compound  symmetry  case  functional  remark  result
TlW2SbSe6  Pc  -  HSE06+D3  -  computed band gap 1.04 eV
GaF3  R-3c, #167  (01-12) facet  r²SCAN+rVV10  -  surface energy 0.99 J/m²
Cu5Nb4O12  C2/m, #12  -  r²SCAN  -  volume 13.5 Å³ per atom
FeGe16Si6O44(PO4)  C2  -  r²SCAN  the magnetic order is undecided  largest atomic moment 3.74 μB; magnetisation 0.06 T; lead of parallel spins over the best other order 0.0 meV per magnetic atom
Re8Al7Si9  P4mm  interstitial H  r²SCAN  -  binding energy of one added H atom -1.65 eV; volume that one added H atom takes up 4.6 Å³; change of the cell's net moment with one H atom added 0.00 μB
Ag3AuRu2(SO4)6  C2/m, #12  -  r²SCAN  the magnetic order is undecided  magnetic moment 0.11 μB per atom
WONH  P3m1  (11-20) surface  r²SCAN+rVV10  -  surface energy 3.03 J/m²
LiZnBeAlSe4  Pc, #7  -  r²SCAN+rVV10  no self-trapped carrier was found  hole self-trapping energy 0.00 eV
LiSr7Cu16O24  Pmm2, #25  -  r²SCAN+U  -  largest atomic moment 0.59 μB; magnetisation 0.01 T; size of the spin polarisation at Fermi level 19 %
Ge2ClF3  P2_12_12_1, #19  -  HSE06  -  computed band gap 5.04 eV
TaMnIr2  P4/mmm, #123  -  r²SCAN  -  largest atomic moment 3.82 μB; magnetisation 0.00 T; size of the spin polarisation at Fermi level 0.00 %; lead of parallel spins over the best other order -78 meV per magnetic atom
In2Ga3AlAs6  Pc, #7  -  r²SCAN+rVV10  -  volume 24.3 Å³ per atom
LiCa2YSeS3  Pnma, #62  -  r²SCAN  -  mean surface energy of the equilibrium shape 0.49 J/m²; share of the equilibrium shape on its main form of face 67 %; flatness of the equilibrium shape 1; elongation of the equilibrium shape 1.04; sphericity of the equilibrium shape 0.81; formation energy of a 5 nm particle -2.133 eV per atom
PbMgMo3O12  P2_1/c, #14  -  r²SCAN  -  density 4.04 g/cm³; energy above competing phases 54 meV/atom; cohesive energy 5.28 eV/atom
Cd3SiO5  P42/mcm  (100) surface  r²SCAN  -  surface energy 0.89 J/m²
CsHf24Sb20Te8  P-6m2, #187  -  r²SCAN+rVV10  -  mean surface energy of the equilibrium shape 0.34 J/m²; share of the equilibrium shape on its main form of face 76 %; flatness of the equilibrium shape 5.97; elongation of the equilibrium shape 1; sphericity of the equilibrium shape 0.56; formation energy of a 5 nm particle -0.570 eV per atom